Computed values

Re7CN2 (No. 194) by DFT (r2SCAN) => ρ 18.97 g/cm^3, E_compound − E_competing phases 77 meV atom⁻¹, energy of cohesion 7.02 eV per atom